First-principles data

GGA-PBE gives the (010) surface of Pt2GeSi (Pmc21) (12.2 Å film) a DOS near EF (about ±0.2 eV) of 0.448 states/eV per atom.
GGA-PBE gives a (110) film of MnCoPtNi (about 8 Å thick (on the ordered crystal's own axes), with W for the outermost Mn) a DOS near EF (about ±0.2 eV) of 1.133 states/eV per atom, a spin polarisation near the Fermi level of -31.09 % and a largest atomic spin magnetic moment of 2.777 Bohr magnetons.
GGA-PBE predicts that HfTiN (Cmmm) has a DOS near EF (about ±0.2 eV) of 0.448 states/eV per atom.
r²SCAN gives RuRh (R3̄m) a DOS near EF (about ±0.2 eV) of 1.015 states/eV per atom and an average Fermi velocity of 6.176 10⁵ m/s.